{"formula": "wurtzite ZnO", "sg": "P63mc", "case": "N on O's site next to N on O's site, charge -1, spin 1/2, about Cs symmetry, nucleus: Zn with 1 N at 1.93 Å and 3 O at 2.00 to 2.02 Å, 1.93 Å from the atom with the most spin", "xc": "HSE06", "remark": "the isotropic part lacks core polarization", "smallest-magnitude principal value of the ⁶⁷Zn hyperfine tensor [MHz]": -14.2, "principal component of A(⁶⁷Zn) with the second-largest absolute value [MHz]": -17.2, "largest-magnitude principal value of the ⁶⁷Zn hyperfine tensor [MHz]": -18.3}